Simulation summary

Task: estimate the DFT-r2SCAN result for a Ga atom (neighbours O at 1.87, 1.87, 1.88 and 1.91 Å; nearest metal Ga at 3.06 Å; 4.56 Å from the defect) at an O vacancy holding one H (charge 0; as H on metal; the missing O was bonded to 2 Ga and 1 Zn; nearest metals Ga at 1.8 Å, Zn at 2.0 Å, Ga at 2.2 Å, Ga at 2.6 Å and Ga at 2.8 Å) in amorphous oxide of Ga and Zn in the atomic ratio 5:1 (remark: a learned potential made the glass; it may ionize in a larger cell; this form is never the stable one in HSE06).
Answer: net s spin on the atom (in its PAW sphere) 0.012 electrons, net p spin on the atom (in its PAW sphere) 0.007 electrons and net d spin on the atom (in its PAW sphere) 0.002 electrons

Q: What does LAK on r²SCAN geometries give for an In atom (neighbours O at 2.13, 2.18, 2.20 and 2.33 Å; nearest metal Zn at 3.07 Å; 2.33 Å from the defect) with the most spin in its sphere at an O vacancy with one H 2.5 Å away (charge 0; as H on metal; the missing O was bonded to 2 In and 2 Zn; the metals nearest to the vacant site are In at 2.3 Å, Zn at 2.4 Å, Zn at 2.4 Å, In at 2.8 Å and Zn at 2.9 Å) in amorphous InGaZnO4 (remark: a learned potential made the glass; it may ionize in a larger cell; this form is never the stable one in HSE06)?
A: The net s spin on the atom (in its PAW sphere) is 0.177 electrons, the net p spin on the atom (in its PAW sphere) is 0.031 electrons and the net d spin on the atom (in its PAW sphere) is 0.004 electrons.

Q: What does HSE06 on r²SCAN geometries give for an H atom (neighbours Ga at 1.63 Å (which has 3 O), Zn at 1.87 Å (3 O); nearest O at 2.77 and 2.81 Å) at an O vacancy holding one H (charge 0; as H on metal; the missing O was bonded to 2 Ga and 1 Zn; nearest metals Zn at 1.7 Å, Ga at 1.8 Å, Ga at 2.2 Å, Zn at 3.8 Å and Zn at 3.8 Å) in amorphous oxide of Ga and Zn in the atomic ratio 2:1 (remark: a learned potential made the glass; the structure isn't a minimum in HSE06; it may ionize in a larger cell; this form is never the stable one in HSE06)?
A: The net s spin on the atom (in its PAW sphere) is 0.007 electrons.

Q: What does LAK on r²SCAN geometries give for a Zn atom (neighbours O at 1.88, 1.93 and 2.10 Å; H at 1.80 Å; nearest metal In at 2.75 Å; 1.8 Å from the defect) at an O vacancy holding one H (charge 0; as H on metal; the missing O was bonded to 3 In and 1 Zn; nearest metals Zn at 1.9 Å, In at 2.0 Å, In at 2.3 Å, In at 2.6 Å and Zn at 3.7 Å) in amorphous oxide with a metal composition of In:Ga:Zn = 1:1:2 (remark: a learned potential made the glass; it may ionize in a larger cell; this form is never the stable one in HSE06)?
A: The net s spin on the atom (in its PAW sphere) is 0.008 electrons, the net p spin on the atom (in its PAW sphere) is 0.008 electrons and the net d spin on the atom (in its PAW sphere) is 0.014 electrons.

Q: What does LAK on r²SCAN geometries give for a Ga atom (neighbours O at 1.84, 1.86, 1.88 and 1.89 Å; nearest metal Ga at 3.14 Å; 4.95 Å from the defect) at an O vacancy with one H 3.0 Å away (charge 0; as a hydroxyl; the missing O was bonded to 1 In and 2 Ga; the metals nearest to the vacant site are Ga at 1.4 Å, In at 1.7 Å, Ga at 1.7 Å, Ga at 3.3 Å and Ga at 3.4 Å) in amorphous oxide with a metal composition of In:Ga:Zn = 1:4:1 (remark: a learned potential made the glass; it may ionize in a larger cell)?
A: The net s spin on the atom (in its PAW sphere) is 0.011 electrons, the net p spin on the atom (in its PAW sphere) is 0.006 electrons and the net d spin on the atom (in its PAW sphere) is 0.001 electrons.

Q: What does LAK on r²SCAN geometries give for an O atom (neighbours Zn at 1.89 Å (which has 3 O), Zn at 1.97 Å (4 O), Zn at 2.01 Å (4 O), In at 2.23 Å (4 O); 3.37 Å from the defect) at an O vacancy holding one H (charge 0; as H on metal; the missing O was bonded to 3 In; nearest metals In at 2.1 Å, In at 2.2 Å, In at 2.8 Å, In at 3.5 Å and Zn at 3.6 Å) in amorphous oxide of In and Zn in the atomic ratio 1:5 (remark: a learned potential made the glass; it may ionize in a larger cell; this form is never the stable one in HSE06)?
A: The net s spin on the atom (in its PAW sphere) is 0.008 electrons and the net p spin on the atom (in its PAW sphere) is 0.059 electrons.

Q: What does DFT-r2SCAN give for an H atom (neighbours Zn at 1.67 Å (which has 3 O), Zn at 1.68 Å (3 O); nearest O at 2.52 and 2.65 Å) at an O vacancy holding one H (charge 0; as H on metal; the missing O was bonded to 1 Ga and 3 Zn; nearest metals Zn at 1.7 Å, Zn at 2.0 Å, Ga at 2.2 Å, Zn at 2.7 Å and Zn at 3.0 Å) in amorphous oxide of Ga and Zn in the atomic ratio 1:1 (remark: a learned potential made the glass; it may ionize in a larger cell; this form is never the stable one in HSE06)?
A: The net s spin on the atom (in its PAW sphere) is 0.007 electrons.

Task: estimate the DFT-r2SCAN result for an In atom (neighbours O at 2.11, 2.12, 2.15 and 2.16 Å; nearest metal Zn at 3.27 Å; 2.12 Å from the defect) with the most spin in its sphere at an O vacancy holding one H (charge 0; as H on metal; the missing O was bonded to 3 In; nearest metals In at 2.0 Å, In at 2.1 Å, In at 2.1 Å, Ga at 3.5 Å and In at 3.8 Å) in amorphous oxide with a metal composition of In:Ga:Zn = 3:1:1 (remark: a learned potential made the glass; it may ionize in a larger cell; this form is never the stable one in HSE06).
Answer: net s spin on the atom (in its PAW sphere) 0.141 electrons, net p spin on the atom (in its PAW sphere) 0.068 electrons and net d spin on the atom (in its PAW sphere) 0.007 electrons